## Sc3AuO (I4/mcm), (1 1 2) surface plane
r²SCAN results
surface energy: 1.7 J/m²

## Ca2Al2O5 (Ima2), (0 1 1) surface plane
r²SCAN+rVV10 results
remark: may be polar
surface energy: 1.9 J/m²

## face-centered cubic Au, (1 1 1) surface plane
r²SCAN results
surface energy: 0.9 J/m²
experimental value: Au (Fm-3m): mean surface energy = 1.35 J/m² (solid-vapor)

## SrCu3As2 (C2/m), (20-1) surface
r²SCAN results
surface energy: 0.7 J/m²